Computed values

crystal	symmetry	case	theory	remark	result
am-Ga2O3	-	Ga atom (bonded to 5 O at 1.85 to 1.97 Å), defect-free quenched configuration #2	HSE06 on r2SCAN geometries	such values missed their lab check; a learned potential made the glass	⁷¹Ga QCC (C_Q) -5.6 MHz
amorphous In-Ga-Zn oxide (In:Ga:Zn = 4:2:3)	-	O atom (neighbours Ga at 1.83 Å (which has 4 O), Zn at 1.96 Å (4 O), In at 2.10 Å (5 O)), defect-free, quenched sample 6	LAK ΔSCF on r2SCAN geometries	not checked against measurements; a learned potential made the glass	oxygen 1s core-level binding energy minus its mean value in the film without defects 0.18 eV
Cl on O's site in amorphous InGaZnO4 (cooled at 270 K/ps)	-	at an O site originally bonded to Ga at 1.87 Å, Zn at 2.03 Å, Zn at 2.05 Å, In at 2.26 Å, Fermi level at the conduction band minimum, against ½Cl2 and ½O2	DD-PBE0	a learned potential made the glass; not checked against measurements; one site in one model; includes a lasting rearrangement of the glass	ΔE_f (charge +1) 2.23 eV; ΔE_f (charge -1) 2.02 eV
a-InGaZnO (In:Ga:Zn = 2:1:2)	-	O atom (bonded to 1 In, 2 Ga and 1 Zn; 3.73 Å from the defect) at interstitial H (charge +1; as a hydroxyl; nearest metals Ga at 2.3 Å, Zn at 2.4 Å, Ga at 2.5 Å, Ga at 2.9 Å and In at 3.3 Å)	DFT (r2SCAN)	such values missed their lab check; a learned potential made the glass; includes a lasting rearrangement of the glass	¹⁷O quadrupolar coupling constant C_Q 3.30 MHz; asymmetry parameter of the nuclear quadrupole interaction 0.52
diamond cubic Si	Fd-3m	interstitial Zn, charge +1, 1 unpaired electron, no free-carrier scattering, 1e20 defects/cm³	PBEsol (partly with r2SCAN force constants) + T-matrix and Boltzmann transport	the same calculation in r2SCAN missed its lab check on dopants that give free carriers; leaves out scattering by the defect's spin or reorientation	k_L (T = 300 K, boundary scattering length 20 nm) 11.5 W/(m·K); k_L (T = 300 K, boundary scattering length 100 nm) 20.8 W/(m·K); k_L (T = 300 K, boundary scattering length 1000 nm) 32.3 W/(m·K)
interstitial O at the 52.2° Σ75 asymmetric GB in bcc Mo with (3 -4 0)/(2 -11 10) planes	-	position 11 in the MLIP stability order of 142 sites (most stable = 1), coverage of 0.67 solute atoms per nm²	DFT (r2SCAN)	-	nearest-neighbor O-Mo distance (shortest) 2.04 angstrom; q_Bader(O solute) -1.25 e; Voronoi volume of the O solute 11.9 Å^3
anatase TiO2 co-doped with 1 Be and 1 W on Ti sites per 8 formula units	-	most stable of the configurations tested, unstressed, P1 space group	r2SCAN+rVV10	not checked against measurements	O-projected weight of the valence band edge 0.96; Ti contribution to the conduction band minimum 0.97
*CNH2 → *CNH + *H on the Al/Rh-terminated RhAl(110) facet	-	-	RPBE//rev-vdW-DF2	a much lower path may exist	transition-state energy relative to the adsorbed reactant 1.40 eV
gas-phase ion-pair formation e⁻ + ZrCl(NMe2) → ZrCl⁺ + NMe2⁻ + e⁻	-	-	ωB97M-V//ωB97X-D3(BJ)	not checked against measurements; a ground state's spin is unsure	thermodynamic threshold energy at 0 K 10.02 eV
Sn-doped 4H-SiC (P6₃mc, 0.781% of C sites substituted, 3.8×10²⁰ cm⁻³)	-	neutral impurity under periodic boundary conditions, hexagonal-layer site surrounded by 4 Si, site-symmetry group 3m, cell held at the undoped r2SCAN lattice, without spin-orbit coupling	DFT (r2SCAN)	not checked against measurements; another form is close in energy, and other methods may prefer it	E_V(doped) − E_V(undoped) with the host cores aligned -0.068 eV; spectral weight retained by the valence band edge 90 %; proportion of the VBM wavefunction residing on Sn 0.6 %; E_C(doped) − E_C(undoped) with the host cores aligned -0.022 eV; unfolded spectral weight of the conduction band minimum 95 %; Sn share of the CB edge 1.6 %
W (110), bare	-	reaction [S]* + Ta(NtBu)(NMe2)3 → NMe2* + [S]Ta(NtBu)(NMe2)2* (Ta(NtBu)(NMe2)3 = (tert-butylimido)tris(dimethylamido)tantalum) at a full inhibitor layer of butanethiol (bound by BuSH → C4H9* + S* + ½ H2; 2.7 per nm²), 1.48 nm² periodic slab model	rev-vdW-DF2//r2SCAN+rVV10	not checked against measurements	reaction energy to the adsorbed products, relative to the separated reactants 0.38 eV
Sr2Rh	Fm-3m	r2SCAN structure	r2SCAN + Boltzmann transport with a constant mean free path	this method missed its lab check; the lattice has imaginary phonons at 295 K in one or more functionals	apparent Hall density at T = 295 K based on the magnitude of the average R_H 6.01 ×10²² cm⁻³; Hall mobility per nm of mean free path at 295 K 0.620 cm²/(V s)
a-InGaZnO (In:Ga:Zn = 4:1:1)	-	O atom (bonded to 2 In and 1 Ga; 2.68 Å from the defect) at an O vacancy (charge +2; the missing O was bonded to 2 In and 2 Ga; nearest metals Ga at 2.2 Å, In at 2.3 Å, In at 2.5 Å, Ga at 2.8 Å and Zn at 3.3 Å)	DFT (r2SCAN)	such values missed their lab check; a learned potential made the glass; includes a lasting rearrangement of the glass	¹⁷O quadrupolar coupling constant C_Q 3.26 MHz; asymmetry parameter of the nuclear quadrupole interaction 0.49
HfO2	P42/nmc	interstitial W	hybrid DFT (HSE06)	this charge state isn't settled	nearest-neighbour W–O distance, charge state +6 1.86 angstrom; nearest-neighbour W–O distance, charge state +4 2.07 angstrom; nearest-neighbour W–O distance, charge state +2 2.12 angstrom
bare Ru(0001) facet	-	reaction HfCl4 → HfCl3* + Cl* (dissociative adsorption), 1.01 nm² simulation cell	RPBE//r2SCAN+rVV10	not checked against measurements	pre-reaction adsorption energy, negative when bound -0.60 eV; energy of the product relative to the separated reactants -0.53 eV; reaction energy for the lowest-energy site found, from separated reactants to product -0.67 eV
gas-phase reaction SnMeF3 → SnF3 + Me	-	-	ωB97M(2)//PBE0-D3(BJ)	-	bond dissociation enthalpy (BDE) at 298 K 304.8 kJ mol⁻¹
interstitial H near the interface of amorphous HfO2 on amorphous InGa3Zn2O8	-	6.0 Å into the amorphous HfO2 from interface 2, bonded to 1 O at charge +1, bonded to 2 Hf at charge -1	hybrid DFT (HSE06)	one site in one model; not converged with the cell's size; this method missed its lab check	defect effective U parameter centered on charge state 0 -3.88 eV
tetragonal (P4mm) PbTiO3(001) sandwiched between short-circuited Pt(001) electrodes	-	17 cation planes thick, ending in TiO2, fcc Pt strained to fit the film, abrupt single-domain model, with Hf in place of all the outermost cations at its top interface	LDA on r2SCAN+rVV10 geometries	not checked against measurements; a band edge may be pinned at the Fermi level	difference in electron barrier height averaged over both contacts (upward minus downward polarisation) 0.77 eV
CHNH2(a) → CHNH(a) + H(a) on the Cu(111) facet	-	-	optB88-vdW//rev-vdW-DF2	not checked against measurements	energy of reaction with all species adsorbed separately 0.12 eV
rs-GaN with 33.3 cation% Sc	-	relaxed lattice parameters and positions (zero stress), one Ga32Sc16N48 SQS, no configurational averaging	r2SCAN+rVV10	the same calculation in HSE06 missed its lab check	calculated band gap E_g (counting any defect levels) 2.26 eV
gas-phase dissociation MoOCl(OEt) → MoOCl + OEt	-	-	B2GP-PLYP-D3(BJ)//ωB97X-D3(BJ)	not checked against measurements; a structure keeps a stray imaginary mode	bond cleavage energy at 0 K 4.24 eV
titanium carbide	Fm-3m	Mn substitutional on Ti (Mn_Ti)	RPBE on r2SCAN geometries	not checked against measurements	E_sol(Mn), μ_Mn = E_bulk(Mn), μ_Ti = E_bulk(Ti) 2.42 eV
CH3CH2CH2 adsorbed on N/Ti-terminated TiN(100)	-	-	rev-vdW-DF2	-	d_min(C–Ti), adsorbate C to surface Ti 2.20 angstrom; C–C bond distance in the adsorbate 1.53 angstrom
thermal ALD of RhSi on Si-terminated MnP-type RhSi(011) (axes b < a < c) from [RhCl(CO)2]2, then SiH4	-	doses: 10 Pa for 2 s then 100 Pa for 10 s, with 5 s purges	a mean-field microkinetic model on r2SCAN+rVV10//rev-vdW-DF2 (worse than guessing on published processes)	this model missed its lab check; growth from the precursor alone may be false; the model has no sink for the precursor's carbon, so any that stays limits growth; some by-products' volatility is assumed; saturation is unsure, as dense layers rebuild the surface; self-limited growth; the amount may depend on the film's assumed reach	net Rh growth per cycle at 300 °C 25 atoms/nm²; net Si growth per cycle at 300 °C 33 atoms/nm²; net Rh growth per cycle at 400 °C 28 atoms/nm²; net Si growth per cycle at 400 °C 37 atoms/nm²
perovskite polymorph of SrSnO3	-	film orientation: (001), biaxial strain: -3%, SG: I4/mcm, axes: pseudocubic, a ≤ b	DFT (LDA)	the same calculation in PBEsol on the r2SCAN+rVV10 structure missed its lab check	aa component of the electronic dielectric tensor 4.24; high-frequency relative permittivity ε_∞ in the b direction 4.24; cc component of the high-frequency dielectric tensor ε_∞ 4.40
Co/Si-terminated CoSi2(110) with an adlayer of O atoms	-	periodic surface cell of 1.21 square nanometres	rev-vdW-DF2	the surface itself rearranges; at best metastable in rev-vdW-DF2; lies above a mixture of thinner and denser layers in rev-vdW-DF2; the program warned about an electronic state; may be far too high, as forms that rebuild the surface were set aside	Φ at 18.1 adsorbates per nm² 5.86 eV; average QTAIM (Bader) charge per adsorbate at 18.1 nm⁻² -1.53 e
ZrCuGa	P63/mmc	r2SCAN structure	hybrid DFT (HSE06)	the lattice has imaginary phonons at 295 K in one or more functionals	v_F (Fermi-surface average) 5.11 ×10⁵ m/s
(0001)-oriented β-Si3N4 surface exposing 6.0 Si-H sites/nm² and 6.0 NH sites/nm²	-	reaction Si-H* + HfCl4 → Si-HfCl3* + HCl, 1.50 nm² periodic slab model	optB88-vdW//r2SCAN+rVV10	r2SCAN+rVV10 missed its lab check on barriers	activation energy from the adsorbed state 2.27 eV; ΔE_TS (vs. separated reactants) 1.54 eV
amorphous In-Zn mixed oxide with a molar In-to-Zn ratio of 1:1	-	In atom (bonded to 5 O at 2.05 to 2.17 Å), defect-free quenched configuration #2	LAK on r2SCAN geometries	such values missed their lab check, which had only other elements; a learned potential made the glass	C_Q(¹¹⁵In) 174 MHz
carbon	Fd-3m	substitutional Cu impurity (Cu_C), charge -2, spin 1/2, about Cs symmetry, nucleus: C with 4 C at 1.53 to 1.55 Å, 3.97 Å from the atom with the most spin	DD-PBE0 on HSE06 geometries	-	isotropic ¹³C hyperfine coupling constant 21.1 MHz; ¹³C anisotropic hyperfine parameter b (A∥ = a + 2b) 2.52 MHz; integrated spin magnetization in the atom's Voronoi volume 0.020 electrons
oxygen interstitial (O_i) in amorphous In2O3	-	at a site where it rests at charge 0 as a peroxide ion, with O bonded to In at 2.18 Å, In at 2.49 Å, In at 2.54 Å, and O bonded to In at 2.11 Å, In at 2.36 Å, In at 2.45 Å, Fermi level at the conduction band minimum, against ½O2	HSE06 (relaxed in HSE06)	a learned potential made the glass; not checked against measurements, and a related check on crystals missed; one site in one model	ΔE_f (charge 0) 1.14 eV; ΔE_f (charge -2) -0.82 eV
clean TiO2(110) (rutile)	-	etch step CF3I(g) → CF3 (on 1 O and 1 Ti) + I (on 1 Ti) (CF3I breaking its C-I bond), in-plane supercell area: 1.15 nm2	RPBE//r2SCAN+rVV10	not checked against measurements; sensitive to the slab's thickness	binding energy of the reactant on the surface before reaction (negative if bound) 0.18 eV; E(product) − E(separated reactants) -0.57 eV